Computed values

Crystal  Symmetry  System  Method  ε⊥ (normal to the (0001) plane) [%]
NbTaC2  P-6m2  +0.8% equibiaxial strain in (0001)  DFT-LDA  -0.245